Calculated properties

r2SCAN gives FeSe (space group Fm-3m) (remark: not the ground state) a density of states within about 0.2 eV of the Fermi level of 1.432 states/eV per atom, a spin polarisation near the Fermi level of -73.01 % and a largest spin moment on one atom of 3.388 μB.
BLYP gives NbSi₄TiW₂ (space group Pmm2, orthorhombic) (+2% axial strain in the [010] direction) (remark: doubtful: it relaxed to a cell whose proportions differ from the given one's by over 8%) a density of states within about 0.2 eV of the Fermi level of 0.572 states/eV per atom, an energy relative to the unstrained cell of 1.126 meV/atom and a uniaxial stress, positive in tension of 1.238 GPa.
PBEsol predicts that AgAlNi (space group R3m, rhombohedral) has a density of states within about 0.2 eV of the Fermi level of 0.478 states/eV per atom and a mean Fermi velocity of 5.232 10⁵ m/s.
revTPSS gives Al₅CuMoW (space group P4/mmm, tetragonal) (+1.6% biaxial strain in (001), no Poisson relaxation) (remark: doubtful) a density of states within about 0.2 eV of the Fermi level of 0.129 states/eV per atom.
r2SCAN+rVV10 predicts that ZrTa2Fe (space group P4/mmm) has a density of states within about 0.2 eV of the Fermi level of 0.834 states/eV per atom, a mean Fermi velocity of 3.713 10⁵ m/s, a spin polarisation near the Fermi level of 1.16 % and a largest spin moment on one atom of 1.444 μB.
SCAN gives Cu₃Se₂ (space group P4mm, tetragonal) a density of states within about 0.2 eV of the Fermi level of 0.478 states/eV per atom.
PBEsol gives CGeSn₂ (space group P3m1, trigonal) a density of states within about 0.2 eV of the Fermi level of 0.220 states/eV per atom.
AM05 gives Ag₃Ni₃Sn₂ (space group Pmm2, orthorhombic) a density of states within about 0.2 eV of the Fermi level of 0.637 states/eV per atom.
PBEsol gives MoTi (space group Cmmm, orthorhombic) a density of states within about 0.2 eV of the Fermi level of 1.218 states/eV per atom and a mean Fermi velocity of 4.382 10⁵ m/s.
r2SCAN predicts that L12 Ag3In (space group Pm-3m) (remark: doubtful) has a density of states within about 0.2 eV of the Fermi level of 0.291 states/eV per atom.
PBEsol gives HfMoNi (space group Imma, orthorhombic) a density of states within about 0.2 eV of the Fermi level of 1.101 states/eV per atom.
vdW-DF2 gives Cl₂Fe (space group R3̄m, rhombohedral) ((0001) in-plane biaxial strain of +1.5%) a density of states within about 0.2 eV of the Fermi level of 1.182 states/eV per atom, a mean Fermi velocity of 0.975 10⁵ m/s, a spin polarisation near the Fermi level of -100 % and a largest spin moment on one atom of 3.572 μB. As measured, unstrained Cl2Fe (hexagonal, R-3m) has an ordered moment of 4.4 μB (for Fe, neutron diffraction).
MS2 predicts that WHfS2Te2 (space group P-6m2) has a density of states within about 0.2 eV of the Fermi level of 0.303 states/eV per atom.
PBEsol gives CoMnO₆Sn₂ (space group R3, rhombohedral) ((0001) in-plane biaxial strain of -1.2%) a density of states within about 0.2 eV of the Fermi level of 0.605 states/eV per atom, a spin polarisation near the Fermi level of 97.00 %, a largest spin moment on one atom of 4.194 μB, an energy relative to the unstrained cell of 3.070 meV/atom and a mean in-plane stress, positive in tension of -3.443 GPa.
PBE predicts that CoGeRu₅Si₂ (space group Amm2, orthorhombic) has a density of states within about 0.2 eV of the Fermi level of 0.787 states/eV per atom, a spin polarisation near the Fermi level of 16.39 % and a largest spin moment on one atom of 0.935 μB.
r2SCAN gives Ag₅Cd₄Mg (space group P4/mmm, tetragonal) ((110) in-plane biaxial strain of -2%) a density of states within about 0.2 eV of the Fermi level of 0.238 states/eV per atom, an energy relative to the unstrained cell of 8.611 meV/atom and a mean in-plane stress, positive in tension of -3.765 GPa.
PBEsol predicts that CuO (space group P4₂/mmc, tetragonal) (+3% shear deformation between [110] and [001]) has a density of states within about 0.2 eV of the Fermi level of 0.546 states/eV per atom, a mean Fermi velocity of 3.028 10⁵ m/s, an energy relative to the unstrained cell of 0.039 meV/atom and a shear stress of 0.034 GPa.
PBE predicts that Sr2RuSnO6 (space group C2/m) (+2% uniaxial strain along [001]) has a density of states within about 0.2 eV of the Fermi level of 0.503 states/eV per atom, a spin polarisation near the Fermi level of -99.79 %, a largest spin moment on one atom of 1.397 μB, an energy relative to the unstrained cell of 3.078 meV/atom and a uniaxial stress, positive in tension of 3.921 GPa.
LDA predicts that BiGaSb₂Te₆ (space group R3m, rhombohedral) (same cell size and shape as BiInSb₂Te₆) has a density of states within about 0.2 eV of the Fermi level of 0.182 states/eV per atom.
TPSS predicts that In₂SeTe (space group P4/mmm, tetragonal) (under an applied pressure of 3 GPa) (remark: doubtful: the k-mesh, or the interpolation on it, may be too coarse) has a density of states within about 0.2 eV of the Fermi level of 0.505 states/eV per atom and a mean Fermi velocity of 6.697 10⁵ m/s.
PBE gives CsGaOSe (space group Pmm2, orthorhombic) a density of states within about 0.2 eV of the Fermi level of 0.205 states/eV per atom and a mean Fermi velocity of 3.378 10⁵ m/s.
rev-vdW-DF2 predicts that lonsdaleite-type Sn (remark: doubtful) has a density of states within about 0.2 eV of the Fermi level of 0.062 states/eV per atom.
PBE gives Hf2TiMoN4 (space group P4mm) (at 6 GPa) a density of states within about 0.2 eV of the Fermi level of 0.477 states/eV per atom.
PBEsol predicts that AlC₂GeTi₄ (space group P6̄m2, hexagonal) ((0001) in-plane biaxial strain of +1.2%) has a density of states within about 0.2 eV of the Fermi level of 0.390 states/eV per atom.